Calculated properties

Q: What does r2SCAN+D4 give for ordered Al0.5Ga0.5P0.25As0.25Sb0.5 (space group Amm2)?
A: The volume per atom is 24.9 Å³ per atom.

Task: estimate the SevenNet-l3i5 (machine-learned potential) result for In3Co2Mn (space group P4/mmm) (remark: doubtful: it relaxed to a cell whose proportions differ from the given one's by over 8%).
Answer: volume per atom 16.2 Å³ per atom